Calculated properties

Compound	Space group	System	Functional	Remark	Result
Mg2 Ni1 S4	Imma	-	DFT (r2SCAN)	-	ΔH_f -0.89 eV per atom
Al2 La1 Rh1	Cmcm	(001) surface plane, 10.9 Å film	r2SCAN+SOC	-	work function Φ 3.91 eV
Ca1 Rb2 S4 Zn2	C2/m	(010) surface plane, 4.0 Å film	hybrid DFT (HSE06)	-	CBM depth below vacuum 1.59 eV
RbKCu2H4	F-43m	-	MACE-MPA-0 (machine-learned potential)	-	highest Γ-point phonon frequency of the simulation cell 1614 cm-1; ν (Hill average) 0.275; v_L (polycrystal) 4.334 km/s; shear sound speed (polycrystalline) 2.416 km/s; elastic Debye temperature θ_D 325.8 K
Al3 Co2	I4/mmm	Cu_Co, 1 in 10	DFT-LDA	-	density of states N(E) averaged over approximately E_F ± 0.4 eV 0.496 states/eV per atom; spin polarization near E_F -5.15 %; total magnetic moment per cell 3.515 Bohr magnetons; maximum spin magnetic moment on a single atom 0.565 Bohr magnetons
Hf2 S6 Ti1	-	neutral V_Ti in a sheet, 36-atom cell	DFT (r2SCAN)	-	thickness between the outermost atoms 2.860 Å; average outward movement of the atoms coordinating the defect site 0.029 Å; maximum host-atom displacement 0.072 Å
Br2 O6 Sr1	Cc	N_O (site 6 of 6), 1 in 24	r2SCAN+rVV10	doubtful: it includes the strain energy of another functional's geometry	substitutional energy 4.41 eV
Co2 Ni1 W1	I-4m2	(100) surface plane, 3.5 Å film	DFT (PBEsol)	doubtful: this method may have relaxed the cell to another structure than the given one	work function Φ 4.84 eV
Ge1 Hf1	Cmcm	(110) surface plane, 10.4 Å film	hybrid DFT (HSE06)	-	work function Φ 3.11 eV
TiSiO4	P63mc	-	MACE-MPA-0 (machine-learned potential)	-	lowest zone-centre optic mode frequency (negative when imaginary) -65.37 cm-1
Mo2 N4 Ti1 V1	P3m1	(11-20) surface plane, 4.2 Å film	DFT (r2SCAN)	-	density of states N(E) averaged over approximately E_F ± 0.2 eV 0.444 states/eV per atom
Ni2Zn2Ge	P-3m1	(10-10) surface, 6.8 Å film	DFT (PBEsol)	-	surface energy 1.82 J m-2
Au1 In1 Te4	P-1	-	HSE12s	doubtful	density of states N(E) averaged over approximately E_F ± 0.4 eV 0.193 states/eV per atom
Ir1 O3	R-3c	(11-20) surface plane, 12.0 Å film	MS-PBEl	doubtful: it includes the strain energy of another functional's geometry	surface energy 0.73 J m-2
D019 WIr3	P63/mmc	Pb_W, 1 in 6	vdW-DF-cx	-	density of states N(E) averaged over approximately E_F ± 0.4 eV 0.502 states/eV per atom
Ga1 Hf2 Mn3	P63/mmc	(10-10) surface plane, 12.7 Å film	SevenNet-l3i5 (machine-learned potential)	-	surface energy 2.09 J m-2
S4 Ti1 Zr1	P2/m	free-standing 2D crystal, 1 layer	HSE06+D3	-	mean distance to the closest neighbouring atom 2.450 Å; thickness between the outermost atoms 2.881 Å; unit-cell parameter a 3.536 Å; unit-cell edge length b 6.127 Å
Mo1 Rh9 Ta2	P4/mmm	neutral V_Rh (site 2 of 4), 48-atom cell, from the pure elements	hybrid DFT (HSE06)	doubtful: it includes the strain energy of another functional's geometry	formation energy E_f 3.25 eV
C2 Nb2 V1	C2/m	(001) surface plane, 5.5 Å film	r2SCAN+D3(BJ)-ATM+SOC	-	surface energy 2.95 J m-2
Si3 Ta5	Fmmm	Cr_Si (9-fold site), 1 in 12	HISS	-	density of states N(E) averaged over approximately E_F ± 0.4 eV 0.255 states/eV per atom
Al1 B2 Ga2 P5	Cm	(010) surface plane, 7.1 Å film	DFT-LDA	doubtful: it includes the strain energy of another functional's geometry	surface energy 1.05 J m-2
B1 Cr1 Zr1	P4/nmm	(001) surface plane, 13.4 Å film	hybrid DFT (HSE06)	-	calculated energy gap 0.00 eV
Cd6 Mg1 Se8 Zn1	I-4m2	neutral Zn_Cd, 32-atom cell	hybrid DFT (HSE06)	-	calculated largest E_g near the Fermi energy 1.769 eV; calculated energy gap between occupied and unoccupied states 1.769 eV
GeSi8C	R3m	Ga substituting for Si (site 1 of 8), 1 in 32	TM	doubtful: it includes the strain energy of another functional's geometry	substitutional energy 0.73 eV
LaBiO2IBr	Imm2	-	SevenNet-l3i5+D3(BJ) (machine-learned potential)	-	G_H 19.14 GPa; Young's modulus E in the Hill approximation 47.79 GPa; highest Γ-point phonon frequency of the simulation cell 494.1 cm-1; formation energy referenced to the P4mm phases of LaBiO2I2 and LaBiO2Br2 13.37 meV/atom; ν (Hill average) 0.248
Mo5 Nb2 Ti1	I4/mmm	-	DFT (r2SCAN)	-	ΔH_f -0.11 eV per atom
Li1 Nb1 O2	R3m	(11-20) surface plane, 10.1 Å film	hybrid DFT (HSE06)	-	calculated energy gap 0.95 eV
C1 Ge3 Si4	Cm	-	MACE-MPA-0 (machine-learned potential)	-	G_H 39.36 GPa; Young's modulus E in the Hill approximation 101.4 GPa; ν (Hill average) 0.288; empirically estimated Vickers hardness 5.944 GPa; v_L (polycrystal) 5.852 km/s; shear sound speed (polycrystalline) 3.194 km/s
Nb2 Ru1	P-3m1	neutral V_Nb (next to 2 Nb and 6 Ru), 54-atom cell	AM05	-	density of states N(E) averaged over approximately E_F ± 0.4 eV 0.638 states/eV per atom
Ta2NbP	Cmcm	(010) surface, 14.4 Å film	DFT (PBEsol)	-	density of states N(E) averaged over approximately E_F ± 0.2 eV 0.697 states/eV per atom
NiAs-type ScTe	-	Sn_Sc, 1 in 24	DFT (PBEsol)	-	density of states N(E) averaged over approximately E_F ± 0.4 eV 0.770 states/eV per atom
In1 Ni1 Pd1 Y1	F-43m	(110) surface plane, 9.3 Å film	DFT (r2SCAN)	-	mean distance to the closest neighbouring atom 2.683 Å; z_max − z_min of the slab's atomic positions 7.575 Å; smallest interatomic separation 2.595 Å